Calculated properties

With r2SCAN meta-GGA, we obtain for K₃ReO₅ in R3̄ a density of 3.21 g/cm3 and a cohesive energy of the solid of 4.45 eV per atom. With r²SCAN+rVV10, we obtain for silver sulfate in Fddd a net magnetic moment μ of 0.00 μB/atom. With r²SCAN+rVV10, we obtain for ordered As₂Te₀.₅Se₂.₅ in Cm a mean atomic volume of 28.5 Å³ per atom. With HSE06 hybrid DFT, we obtain for Cs₄BSe₂I₃ in C2/m a calculated bandgap of 4.52 eV. Experimentally, CrF2 (distorted rutile, P21/c) has an ordered moment of 3.96 μB (for Cr). With r²SCAN+U, we obtain for chromium(II) fluoride in P2₁/c a maximum local moment m_max of 3.12 Bohr magnetons, a μ_0M of 1.05 T and an energy of the lowest non-ferromagnetic order relative to the ferromagnetic state of 2 meV per magnetic atom. With HSE06 hybrid DFT, we obtain for double perovskite Ba₂CdWO₆ a mean atomic volume of 14.6 Å³ per atom. With r2SCAN meta-GGA, we obtain for NaCuTe in P4/nmm a density of 5.26 g/cm3, an energy above the convex hull of competing phases of 34 meV/atom and a cohesive energy of the solid of 3.00 eV per atom. With r2SCAN meta-GGA, we obtain for iron disilicide in C2/m a maximum local moment m_max of 0.15 Bohr magnetons, a μ_0M of 0.04 T, an abs((N_↑ − N_↓)/(N_↑ + N_↓)) at E_F of 54 % and an energy of the lowest non-ferromagnetic order relative to the ferromagnetic state of 0.0 meV per magnetic atom. With r2SCAN meta-GGA, we obtain for SmNiBi in F4̄3m (remark: 4f moments left out) a net magnetic moment μ of 0.00 μB/atom. With r2SCAN meta-GGA, we obtain for V₂IrN in P6̄m2 a density of 11.37 g/cm3, an energy above the convex hull of competing phases of 141 meV/atom, a cohesive energy of the solid of 6.15 eV per atom and a total DOS at the Fermi energy of 0.67 per eV per atom. With DD-RSH-CAM with spin-orbit coupling, we obtain for ordered Cd₀.₇₅Zn₀.₂₅S in P4̄3m a calculated bandgap of 2.89 eV. With r2SCAN meta-GGA, we obtain for Zn3Ta2O8 in C2/c an E_f of -2.44 eV per atom. Calculations on Th₂Ti₂Sn₂O₃ in I4/mmm with r2SCAN meta-GGA yield a density of 8.44 g/cm3, an energy above the convex hull of competing phases of 78 meV/atom, a cohesive energy of the solid of 6.28 eV per atom and a total DOS at the Fermi energy of 0.29 per eV per atom. With DD-r²SCANH with spin-orbit coupling, we obtain for bismuth chloride in P2₁/m a calculated bandgap of 3.99 eV. Calculations on PrBeB in P6₃/mmc with DFT (PBE) yield a density of 5.61 g/cm3 and a total DOS at the Fermi energy of 0.90 per eV per atom. With r²SCAN+U, we obtain for MnH2P2O5 in C2 a density of 2.10 g/cm3 and an energy above the convex hull of competing phases of 46 meV/atom.